DFT results

Formula  Case  Method  Remark  Si-29 contact hyperfine constant [MHz]  Axial component b of the ²⁹Si hyperfine tensor (A∥ = a + 2b) [MHz]
4H-silicon carbide  F–Sc defect pair (F_i–Sc_Si), 4H polytype, charge -1, spin 1/2, on the quasi-cubic site of Si, about C1 symmetry, nucleus: Si with 4 C at 1.87 to 1.91 Å, 1.89 Å from the atom with the most spin  r2SCAN on HSE06 geometries  this charge is never the stable one; the isotropic part lacks core polarization  25.9  0.75